Simulation summary

the reaction Ta(HN(CH3)2)(N(CH3)2)4N* → Ta(N(CH3)2)4N* + HN(CH3)2* on N-terminated ε-TaN(10-11) by harmonic transition-state theory on r2SCAN+rVV10//rev-vdW-DF2 (remark: the same calculation in rev-vdW-DF2 missed its lab check on barriers) -> log10 of the forward rate constant in s⁻¹ (200 °C) 10.2, log10 of the forward rate constant in s⁻¹ (300 °C) 10.5, log10 of the forward rate constant in s⁻¹ (400 °C) 10.7, log10 of the backward rate constant in s⁻¹ (300 °C, per site at unit coverages) -16.4
CH₃C(CH₃)N(a) → CH₃CN(a) + CH₃(a), TiN(100), N/Ti termination by harmonic transition-state theory on optB88-vdW//rev-vdW-DF2 (remark: the same calculation in rev-vdW-DF2 missed its lab check on barriers) -> log10 of the forward rate constant in s⁻¹ (200 °C) -1.8, log10 of the forward rate constant in s⁻¹ (300 °C) 0.8, log10 of the forward rate constant in s⁻¹ (400 °C) 2.6, log10 of the backward rate constant in s⁻¹ (300 °C, per site at unit coverages) 5.0
Al(CH₃)ClI* → AlClI* + CH₃* on the Al-terminated γ-TiAl (110) surface by harmonic transition-state theory on RPBE//rev-vdW-DF2 -> log10 of the forward rate constant in s⁻¹ (200 °C) 8.5, log10 of the forward rate constant in s⁻¹ (300 °C) 9.1, log10 of the forward rate constant in s⁻¹ (400 °C) 9.6, log10 of the backward rate constant in s⁻¹ (300 °C, per site at unit coverages) 9.7, log10 of the reaction probability per collision from the gas (300 °C) -0.6
AlH₃(ads) → AlH₂(ads) + H(ads) on the Rh(111) surface by harmonic transition-state theory on rev-vdW-DF2 (remark: this method missed its lab check on barriers) -> log10 of the forward rate constant in s⁻¹ (200 °C) 13.0, log10 of the forward rate constant in s⁻¹ (300 °C) 13.1, log10 of the forward rate constant in s⁻¹ (400 °C) 13.1, log10 of the reaction probability per collision from the gas (300 °C) 0.0